| formula | space group | method | volume per atom [Å3/atom] |
|---|---|---|---|
| AgCu2PTe4 | Fmm2, no. 42 | PET-OMat-S (machine-learned potential) | 27.7 |